LaCo2Ge (R-3m), (11-20) surface, 6.1 Å film; r2SCAN meta-GGA; γ_surf 1.4 J/m²
BaCa2Sb2 (P-3m1), (11-20) facet, film thickness 7.6 Å; HSE06@PBE; theoretical smallest direct gap 1.629 eV
In2GaAl3N6 (Cm), neutral N vacancy (next to 3 Al and 1 Ga), 36-atom cell; r2SCAN meta-GGA; maximum spin magnetic moment on a single atom 0.057 μ_B
TiSnO4 (I-4m2), (100) surface, 7.6 Å film; DFT-LDA; CBM depth below vacuum 4.6 eV
Ge2PbC3 (P3m1); r2SCAN meta-GGA; lattice parameter a 3.395 Å; cell parameter along the c axis 8.665 Å
NiPtSi (P-62m); r2SCAN meta-GGA; density of electronic states g(E) within roughly 0.4 eV on either side of the Fermi level 0.245 states/eV per atom
TiTaWMo (Cmm2), (010) facet, film thickness 9.1 Å; DFT-LDA; γ_surf 2.8 J/m²
CsCl-type CsH, (110) facet, film thickness 10.9 Å; DFT (PBEsol) (remark: doubtful: it includes the strain energy of another functional's geometry); γ_surf 0.2 J/m²
ordered AuAl1.25Ga0.75 (P-43m), neutral Ga-on-Au antisite, 24-atom supercell, elemental reference states; DFT (PBE); formation enthalpy 1.2 eV
HfNI (R-3m), sheet, 3 layers; PBE+D3(BJ); mean distance to the closest neighbouring atom 2.442 Å; thickness between the outermost atoms 27.72 Å; mean spacing of neighbouring layers 10.39 Å
ordered AlAs0.5P0.5 (P3m1), In atom occupying an Al lattice site (site 5 of 6), 1-in-18 replacement; DFT (PBE); theoretical widest DOS gap near the Fermi level E_F 1.097 eV; theoretical ε(lowest unoccupied) − ε(highest occupied) 1.097 eV
TiMo2TaS8 (Pmm2), neutral Mo vacancy (site 2 of 2), periodic cell with 24 atoms; PBE+D3(BJ); density of electronic states g(E) within roughly 0.4 eV on either side of the Fermi level 0.536 states/eV per atom
ε-Fe; DFT (PBE); density of electronic states g(E) within roughly 0.2 eV on either side of the Fermi level 1.283 states/eV per atom; mean carrier speed at the Fermi energy 3.573 10⁵ m/s
ordered In0.5Ga0.5P0.5Sb0.5 (P3m1), (11-20) facet, film thickness 4.2 Å; DFT (PBEsol); CBM depth below vacuum 3.8 eV
CaAg (Cmcm), neutral interstitial Ca, 24-atom cell, Ca-rich growth conditions; r2SCAN+D3(BJ) (remark: doubtful: it includes the strain energy of another functional's geometry); formation enthalpy 1.6 eV
CoCuAl (F-43m); DFT (PBEsol); density of electronic states g(E) within roughly 0.4 eV on either side of the Fermi level 1.066 states/eV per atom; maximum spin magnetic moment on a single atom 0.002 μ_B
zinc-blende InSb (F-43m), (110) surface, 6.8 Å film; HSE06 hybrid DFT; ionisation energy 4.9 eV; vs experimental value: ionisation energy 4.77 eV (single crystal, (110) face, 300 K, p-type, 5e14 cm-3, photoelectric emission)
B1 RbF, (001) facet, film thickness 17.2 Å; DFT (PBEsol) (remark: doubtful: it includes the strain energy of another functional's geometry); γ_surf 0.2 J/m²
Si2CGe (P6_3mc), (11-20) facet, film thickness 6.9 Å; DFT (PBEsol); ionisation energy 4.6 eV
Al2NP (R3m), (11-20) facet, film thickness 6.9 Å; r2SCAN meta-GGA; ionisation energy 5.5 eV
CaMg2Sb2 (P-3m1), (10-11) facet, film thickness 17.7 Å; r2SCAN meta-GGA; ionisation energy 5.2 eV
α-PtO2 (P-3m1), sheet, 2 layers; r2SCAN+D3(BJ); ionisation energy 7.3 eV
GeSnSiN4 (Pm); SevenNet-l3i5+D3(BJ) (machine-learned potential); cell volume per atom 13 Å3/atom
ordered AlTe0.25Se0.5S0.25 (P3m1), Bi atom occupying a Se lattice site (site 2 of 2), 1-in-8 replacement; SevenNet-l3i5+D3(BJ) (machine-learned potential); substitution energy E_sub 2.3 eV